Computed values

At the r2SCAN+D3(BJ) level, Nb3PdS6 (R-3) shows a formation energy of -1.14 eV per atom.

According to SCAN+rVV10, KTlCu2Cl4 (I222) (remark: doubtful: it includes the strain energy of another functional's geometry) has a formation energy of -1.14 eV per atom.

At the r2SCAN+D3(BJ) level, Cs2AuCdO (P21/m) shows a formation energy of -0.76 eV per atom.

According to r2SCAN+D4, In3Ga3P2As4 (Pm) has a formation energy of -0.39 eV per atom.

At the optB86b-vdW level, TiBi2 (I4/mcm) (remark: doubtful: it includes the strain energy of another functional's geometry) shows a formation energy of -0.19 eV per atom.

According to HSE06, Ti3CuGa3 (C2/m) (remark: doubtful: it includes the strain energy of another functional's geometry) has a formation energy of -0.38 eV per atom.

At the PET-MAD-S 1.6 (machine-learned potential) level, ordered YP0.75Sb0.25 (Cmmm) shows a formation energy of -1.73 eV per atom.

According to r2SCAN, LaZn3Al (I4mm) has a formation energy of -0.43 eV per atom.

According to HSE06, V7Mo2 (C2/m) (remark: doubtful: it includes the strain energy of another functional's geometry) has a formation energy of -0.07 eV per atom.

According to PBEsol, AgSn2As3 (Cc) has a formation energy of 0.01 eV per atom.

At the LDA level, ordered InP0.625As0.25Sb0.125 (Amm2) (remark: doubtful: it includes the strain energy of another functional's geometry) shows a formation energy of -0.18 eV per atom.

At the SevenNet-0 (machine-learned potential) level, CrWTiHf2N5 (Imm2) shows a formation energy of -1.12 eV per atom.

At the r2SCAN+D3(BJ) level, Se2F (P1) shows a formation energy of -0.66 eV per atom.

At the r2SCAN level, Cu2InSn (Pmc21) shows a formation energy of 0.05 eV per atom.

According to HSE06, Ni5Pt3Sn8 (C2/m) (remark: doubtful: it includes the strain energy of another functional's geometry) has a formation energy of -0.45 eV per atom.

At the HSE06 level, LaRhBN (P4/nmm) (remark: doubtful: it includes the strain energy of another functional's geometry) shows a formation energy of -1.24 eV per atom.

At the TM level, Rh8Pt (I4/mmm) (remark: doubtful: it includes the strain energy of another functional's geometry) shows a formation energy of -0.01 eV per atom.

At the MACE-MPA-0 (machine-learned potential) level, CuAg3Cd2Ge2S2Te6 (P1) shows a formation energy of -0.23 eV per atom.

According to r2SCAN, Ba2GeBi2 (C2/m) has a formation energy of -0.81 eV per atom.

At the HSE06 level, K2TlInAu4I8 (P222) shows a formation energy of -0.70 eV per atom.

According to r2SCAN, Hf3VN (Cmcm) has a formation energy of -0.70 eV per atom.

According to MACE-MPA-0 (machine-learned potential), Fe8CoNi (P3m1) has a formation energy of 0.11 eV per atom.

At the PBEsol level, HfSn4S2Se8 (P3m1) (remark: doubtful: it includes the strain energy of another functional's geometry) shows a formation energy of -0.51 eV per atom.

At the LDA level, Y4ScAg5 (P4/mmm) (remark: doubtful: it includes the strain energy of another functional's geometry) shows a formation energy of -0.37 eV per atom.

At the OFR2 level, NbWMoSe6 (Cm) (remark: doubtful: it includes the strain energy of another functional's geometry) shows a formation energy of -0.76 eV per atom.

At the PET-OMat-S (machine-learned potential) level, MoPt8 (I4/mmm) shows a formation energy of -0.21 eV per atom.

At the HSE06 level, Ba2PdS (Imma) shows a formation energy of -1.40 eV per atom.

According to r2SCAN, Nb4SnAuC2 (C2/m) has a formation energy of -0.56 eV per atom.

At the HSE06 level, Ta3TiV6W2 (R3m) shows a formation energy of -0.15 eV per atom.

At the r2SCAN level, La3AgAu (Cmcm) shows a formation energy of -0.44 eV per atom.

According to PBEsol, Ta2CrMo2Fe (C2/m) has a formation energy of -0.02 eV per atom.

According to MACE-MPA-0+D3(BJ) (machine-learned potential), Mg2AlGa3Te8 (C2) has a formation energy of -0.46 eV per atom.